DFT results

substitutional Ge_(1−x)Ga_x (Fd-3m, x = 3.12%, [Ga] = 1.4×10²¹ cm⁻³) (periodic neutral impurities, r2SCAN lattice of the undoped host, spin-orbit coupling neglected, conduction band minimum taken at the L point) was studied in r2SCAN (remark: not checked against measurements), where its free-hole density normalized to the dopant density (p/N_dop) equals 1.
Si3Ge (P-4m2) with B on 4.17% of the Si sites (1.5×10²¹ cm⁻³) (ordered alloy, periodic array of neutral dopants, site beside 4 Si, at the undoped r2SCAN lattice, site symmetry -42m, no spin-orbit coupling) was studied in LAK on r²SCAN geometries (remark: not checked against measurements; another form is close in energy, and other methods may prefer it), where its free-hole density normalized to the dopant density (p/N_dop) equals 1.
Within HSE06 on r²SCAN geometries, boron-doped germanium (Fd-3m) with a substitutional dopant concentration of 6.8×10²⁰ cm⁻³ (1.56 at.%) (periodic neutral impurities, r2SCAN lattice of the undoped host, spin-orbit coupling neglected, conduction band minimum taken at the L point) (remark: not checked against measurements) is found to have a free-hole density normalized to the dopant density (p/N_dop) of 1.
the P-4m2 phase of Si3Ge with gallium substituted for 2.08% of its germanium atoms (2.5×10²⁰ dopants per cm³) (long-range-ordered alloy, regularly spaced neutral dopants, constrained to the pristine r2SCAN cell, no SO coupling) was studied in TASK on r²SCAN geometries (remark: not checked against measurements), where its free-hole density normalized to the dopant density (p/N_dop) equals 1.
MoSe2 (2H polytype, P63/mmc) containing 6.7×10²⁰ Ta atoms per cm³ on 4.17% of its Mo lattice sites (bulk layered material, ordered neutral dopants, lattice constants fixed at pristine r2SCAN+rVV10 values, SOC neglected) was studied in HSE06 on r²SCAN+rVV10 geometries (remark: not checked against measurements), where its free-hole density normalized to the dopant density (p/N_dop) equals 1 and its calculated Eg (undoped host) equals 1.388 eV.
SiGe (F-43m) at 6.25% Tl occupancy of the Si site (1.5×10²¹ Tl atoms per cm³) (long-range-ordered alloy, regularly spaced neutral dopants, constrained to the pristine r2SCAN cell, no SO coupling) was studied in r2SCAN (remark: not checked against measurements), where its free-hole density normalized to the dopant density (p/N_dop) equals 1.
Within r2SCAN, F-43m SiGe containing 2.2×10²⁰ cm⁻³ of Al_Si defects (0.926% of Si sites) (long-range-ordered alloy, regularly spaced neutral dopants, constrained to the pristine r2SCAN cell, no SO coupling) (remark: not checked against measurements) is found to have a free-hole density normalized to the dopant density (p/N_dop) of 1.
Within LAK on r²SCAN geometries, gallium-doped silicon (Fd-3m) with a substitutional dopant concentration of 3.9×10²⁰ cm⁻³ (0.781 at.%) (periodic dopants in the neutral charge state, lattice vectors of the r2SCAN-relaxed undoped host, spin-orbit effects omitted) (remark: not checked against measurements) is found to have a free-hole density normalized to the dopant density (p/N_dop) of 1.
2H-MoS2 (P63/mmc) with V on 12.5% of the Mo sites (2.3×10²¹ cm⁻³) (bulk layered crystal, periodic array of neutral dopants, at the undoped r2SCAN+rVV10 lattice, no spin-orbit coupling) was studied in LAK on r²SCAN+rVV10 geometries (remark: not checked against measurements), where its free-hole density normalized to the dopant density (p/N_dop) equals 1.
Within HSE06 on r²SCAN geometries, F-43m GaAs containing 6.9×10²⁰ cm⁻³ of C_As defects (3.12% of As sites) (periodic dopants in the neutral charge state, lattice vectors of the r2SCAN-relaxed undoped host, spin-orbit effects omitted) (remark: not checked against measurements) is found to have a free-hole density normalized to the dopant density (p/N_dop) of 1 and a calculated Eg (undoped host) of 1.304 eV.
zinc-blende SiC (3C, F-43m) with 6.25% B substitution on the Si sublattice (3.0×10²¹ dopants/cm³) (periodic dopants in the neutral charge state, lattice vectors of the r2SCAN-relaxed undoped host, spin-orbit effects omitted) was studied in LAK on r²SCAN geometries (remark: not checked against measurements), where its free-hole density normalized to the dopant density (p/N_dop) equals 1.
Within LAK on r²SCAN geometries, aluminum-doped silicon (Fd-3m) with a substitutional dopant concentration of 9.2×10²⁰ cm⁻³ (1.85 at.%) (periodic dopants in the neutral charge state, lattice vectors of the r2SCAN-relaxed undoped host, spin-orbit effects omitted) (remark: not checked against measurements) is found to have a free-hole density normalized to the dopant density (p/N_dop) of 1.
2H-WSe2 (P63/mmc) with 6.25% of the Se atoms replaced by P (2.0×10²¹ cm⁻³) (bulk layered material, ordered neutral dopants, lattice constants fixed at pristine r2SCAN+rVV10 values, SOC neglected) was studied in TASK on r²SCAN+rVV10 geometries (remark: not checked against measurements), where its free-hole density normalized to the dopant density (p/N_dop) equals 1.
Within TASK on r²SCAN geometries, F-43m SiGe containing 3.7×10²⁰ cm⁻³ of Ga_Ge defects (1.56% of Ge sites) (long-range-ordered alloy, regularly spaced neutral dopants, constrained to the pristine r2SCAN cell, no SO coupling) (remark: not checked against measurements) is found to have a free-hole density normalized to the dopant density (p/N_dop) of 1.
Within LAK on r²SCAN geometries, F-43m InP containing 7.3×10²⁰ cm⁻³ of C_P defects (3.7% of P sites) (non-SOC calculation, ordered array of charge-neutral dopants, undoped r2SCAN+rVV10 cell parameters) (remark: not checked against measurements) is found to have a free-hole density normalized to the dopant density (p/N_dop) of 1.
SiGe (F-43m) with B on 6.25% of the Si sites (1.5×10²¹ cm⁻³) (ordered alloy, periodic array of neutral dopants, at the undoped r2SCAN lattice, no spin-orbit coupling) was studied in r2SCAN (remark: not checked against measurements), where its free-hole density normalized to the dopant density (p/N_dop) equals 1.